Simulation summary

U3RuRh2Sn3 (P-6, no. 174) was studied in DFT (LDA) (remark: doubtful: it includes the strain energy of another functional's geometry), where its energy of mixing from URuSn and URhSn in the P31m structure equals -9.834 meV/atom.